{"formula": "Ta3W4", "sg": "I4/mmm", "xc": "HSE12", "density of states within about 0.2 eV of the Fermi level [states/eV per atom]": 0.441}
{"formula": "Rb4In4PoTe3", "sg": "Cm", "xc": "DFT-r2SCAN", "formation energy [eV/atom]": -0.81}
{"formula": "(110)-oriented BaAs2Te2Se6 surface", "sg": "P-1", "case": "d_slab = 4.3 Å", "xc": "HSEsol", "calculated band gap [eV]": 1.81}
{"formula": "AuAg4In", "sg": "P3m1", "case": "(11-20) surface, 4.4 Å film", "xc": "DFT-r2SCAN", "mean distance to the nearest neighbour [Å]": 2.800, "distance between the film's outermost nuclei [Å]": 3.699, "shortest distance between two atoms [Å]": 2.743}